Calculated properties

| Crystal | System | Method | Remark | Solution energy (taking up hexagonal Nd2O3 and giving off monoclinic HfO2) [eV per Nd] |
|---|---|---|---|---|
| a free-standing (001) film of 6 cation layers cut from polar orthorhombic (Pca21) Hf0.5Zr0.5O2 | polar axis c, Hf and Zr in alternate planes, 1×2 cell, with 2 × (OH⁻ added on the positive face and H⁺ added on the negative face), doped with 2 Nd for Hf and 1 O vacancy per 53 Å² cell, dopants in the middle layers | one-shot HSE06 on r2SCAN+rVV10 orbitals and geometries | not checked against measurements; the doped film is only metastable; includes a rearrangement of a face | -0.113 |